Sr2Ag3Au2 (space group C2/m) by r2SCAN => zz component of the Au electric-field-gradient tensor in its principal axis system 22.6 ×10²¹ V/m², Au quadrupolar asymmetry parameter η_Q 0.39
HgNiCoF6 (space group #163) by r2SCAN+U => zz component of the Hg electric-field-gradient tensor in its principal axis system -1.29 ×10²¹ V/m², Hg quadrupolar asymmetry parameter η_Q 0.00, magnitude of the Hg quadrupole coupling constant 12.0 MHz, position of the highest-frequency peak in the mercury NQR spectrum 6.02 MHz, zz component of the Ni electric-field-gradient tensor in its principal axis system 0.192 ×10²¹ V/m²
NiAuSe2 (space group #166) by r2SCAN => zz component of the Au electric-field-gradient tensor in its principal axis system -39.5 ×10²¹ V/m², Au quadrupolar asymmetry parameter η_Q 0.00
TaVIr2 (space group P4/mmm) by r2SCAN => zz component of the Ta electric-field-gradient tensor in its principal axis system -1.41 ×10²¹ V/m², Ta quadrupolar asymmetry parameter η_Q 0.02, magnitude of the Ta quadrupole coupling constant 108 MHz, position of the highest-frequency peak in the tantalum NQR spectrum 23.1 MHz
BaPdPt2Si2 (space group P-3m1) by r2SCAN => zz component of the Pt electric-field-gradient tensor in its principal axis system 6.28 ×10²¹ V/m², Pt quadrupolar asymmetry parameter η_Q 0.00
AcNiOsO6 (space group P312) by r2SCAN+U => zz component of the Ac electric-field-gradient tensor in its principal axis system -2.75 ×10²¹ V/m², Ac quadrupolar asymmetry parameter η_Q 0.00
Tl4HgPu3O12 (space group #12) by r2SCAN+U => zz component of the Hg electric-field-gradient tensor in its principal axis system -52.0 ×10²¹ V/m², Hg quadrupolar asymmetry parameter η_Q 0.03, magnitude of the Hg quadrupole coupling constant 487 MHz, position of the highest-frequency peak in the mercury NQR spectrum 244 MHz
RbLiOsBr6 (space group #149) by r2SCAN+rVV10 => zz component of the Os electric-field-gradient tensor in its principal axis system -37.7 ×10²¹ V/m², Os quadrupolar asymmetry parameter η_Q 0.00, magnitude of the Os quadrupole coupling constant 784 MHz, position of the highest-frequency peak in the osmium NQR spectrum 392 MHz